{"compound": "wurtzite GaN", "space_group": "P63mc", "system": "nearest-neighbor Mg_Ga–Al_Ga pair, charge 0, spin 1/2, about C1 symmetry, nucleus: Ga with 4 N at 1.91 to 1.96 Å, 1.91 Å from the atom with the most spin, the lower in isotropic coupling's size of 2 such", "method": "DD-PBE0 on HSE06 geometries", "remark": "may not be the lowest state of this charge; not fully relaxed; the cell is far too small for this state", "⁶⁹Ga quadrupolar coupling constant CQ [MHz]": -12.2, "∫(ρ↑ − ρ↓) dV over the atom's Voronoi cell [electrons]": -0.001}
{"compound": "beta-Ga2O3", "space_group": "C2/m", "system": "Al on Ga's site next to Zn on Ga's site, charge 0, spin 1/2, on the Ga site with 4 O at a mean 1.84 Å and the Ga site with 6 O at a mean 2.00 Å, about C1 symmetry, nucleus: Ga with 4 O at 1.83 to 1.87 Å, 3.26 Å from the atom with the most spin", "method": "HSE06", "⁶⁹Ga quadrupolar coupling constant CQ [MHz]": 19.6, "quadrupolar asymmetry parameter ηQ": 0.70, "∫(ρ↑ − ρ↓) dV over the atom's Voronoi cell [electrons]": -0.002, "s contribution to the site's PAW-sphere spin magnetisation [electrons]": -0.001, "p contribution to the site's PAW-sphere spin magnetisation [electrons]": -0.002, "Nd↑ − Nd↓ in the atom's PAW sphere [electrons]": 0.001}